Formula & Symmetry & System & Functional & Remark & Result & observed \\
\hline
orthorhombic In$_{3}$GaAs$_{4}$ & Pmm2 & - & PBE & doubtful: the cell isn't fully relaxed & atomic volume 28.3 Å^3/atom & - \\
Pb2ZrHfO6 & P4/mmm & - & PBEsol & - & computed E$_{g}$ (direct) 2.359 eV & - \\
VRuO4 & Cmmm & +1% biaxial strain in the (001) plane & PBEsol & - & atomic volume 10.0 Å^3/atom & - \\
tetragonal PbSrZr$_{2}$O$_{6}$ & P4/mmm & under 9 GPa pressure & PET-OMat-S (machine-learned potential) & - & atomic volume 13.9 Å^3/atom & - \\
SnGeSiSe6 & P2 & - & PBEsol & - & computed band gap 0.32 eV & - \\
tetragonal Mg$_{5}$Se$_{2}$Te$_{3}$ & I$\bar{4}$m2 & - & PBEsol & - & lowest zone-center optical phonon frequency (negative if imaginary) 38.55 1/cm & - \\
tetragonal Fe$_{2}$Co$_{5}$Ni & P4/mmm & -2% uniaxial deformation along [001] & PBEsol & - & magnetic moment 1.66 μB/atom & - \\
CsYNiF6 & Imma & - & PBE+U & - & formation energy per atom -3.45 eV atom⁻¹ & - \\
beta-HGaO$_{2}$ & Pmn2$_{1}$ & - & PBE0@PBE & - & computed E$_{g}$ (direct) 5.361 eV & HGaO2 (α, orthorhombic, Pnma): optical gap 5.27 eV (direct allowed, sol-gel film on quartz annealed at 300 C, UV-VIS absorption) \\
high quartz (SiO$_{2}$) & - & - & PBEsol & - & relative total energy (P41212 phase taken as zero) 6.93 meV atom⁻¹ & - \\
tetragonal HfZrO$_{4}$ & P$\bar{4}$m2 & strained +2.4% in shear between [001] and [110] & PBEsol & - & nearest-neighbor distance averaged over all atoms 2.064 Å; minimum distance from Hf to its nearest neighbors 2.058 Å; longest Hf–neighbour distance in the first coordination sphere 2.065 Å & - \\
monoclinic Ge$_{4}$SSe$_{2}$Te & Pm & +1.5% uniaxial deformation along [010] & rev-vdW-DF2 & - & lattice parameter a 4.402 Å; lattice parameter b 3.977 Å; cell parameter along the c axis 11.05 Å; calculated density 5.221 g cm⁻³; nearest-neighbor distance averaged over all atoms 2.564 Å; minimum distance from Ge to its nearest neighbors 2.426 Å & - \\
orthorhombic SrTiO$_{3}$ & Amm2 & - & PBE & - & longest Sr–neighbour distance in the first coordination sphere 2.929 Å & - \\
monoclinic SnGeSi$_{8}$C$_{10}$ & Pm & strained +1.8% in shear between [001] and [010] & PBEsol & - & direction-averaged hole mass m$_{h}$ (harmonic mean) 0.605 m_0; elastic strain energy 1.503 meV atom⁻¹; shear stress 2.427 GPa & - \\
zinc-blende BP & F-43m & -1.5% biaxial strain in the (001) plane & MACE-MPA-0 (machine-learned potential) & - & elastic strain energy 3.376 meV atom⁻¹; mean in-plane stress σ$_{∥}$ (positive = tensile) -3.155 GPa & - \\
orthorhombic MgCd$_{2}$STe$_{2}$ & Imm2 & (100)-plane biaxial strain: +3%, cell clamped out of plane & PET-OMat-S (machine-learned potential) & - & elastic strain energy 14.61 meV atom⁻¹; mean in-plane stress σ$_{∥}$ (positive = tensile) 2.320 GPa & - \\